First-principles data

According to hybrid DFT (HSE06), PdIn (space group No. 221) (+3% equibiaxial strain in (111)) has a V/N of 18.2 Å³ per atom.
According to MGGAC, CsLiTeBr4Cl2 (space group C2) has a calculated minimum direct band gap of 3.255 eV.
At the hybrid DFT (HSE06) level, La2Fe2SiGe3 (space group No. 1) shows a calculated energy band gap of 0.00 eV.
At the DFT (r2SCAN) level, V4Mn (space group No. 87) shows a V/N of 12.6 Å³ per atom.
At the HSE06+D3 level, ClF5 (space group Cmc21) (remark: doubtful: two programs disagree under rev-vdW-DF2) shows a V/N of 14.4 Å³ per atom.
According to RPA@r2SCAN, W2MoNi (space group No. 225) has a ΔEf of 0.29 eV/atom.
At the LAK level, Pb2FeMoO6 (space group Fm-3m) (remark: doubtful) shows an electronic density of states near the Fermi level (within about 0.2 eV) of 0.198 states/eV per atom, a spin polarization near the Fermi level of -100 % and a maximum site-projected spin moment of 4.004 Bohr magnetons.
At the hybrid DFT (HSE06) level, PbB2O4 (space group No. 66) shows a calculated minimum direct band gap of 3.693 eV and a median photon energy of the optical transitions of 9.765 eV.
According to DFT (r2SCAN), Sc4SnSe3 (space group No. 65) (-2.25% equibiaxial strain in (010)) has a V/N of 20.9 Å³ per atom.
At the BLYP level, VMnCoPt (space group No. 47) (remark: doubtful) shows an electronic density of states near the Fermi level (within about 0.2 eV) of 1.037 states/eV per atom, an average band velocity magnitude at EF of 2.562 10⁵ m/s, a spin polarization near the Fermi level of -58.88 % and a maximum site-projected spin moment of 3.013 Bohr magnetons.
At the DFT (r2SCAN) level, CaC4O4 (space group No. 141) (+1.6% [100] uniaxial strain) shows a V/N of 13.7 Å³ per atom.
At the DFT-PBEsol level, MgCd2Sn2Te5 (space group No. 166) shows a ΔEf of -0.38 eV/atom.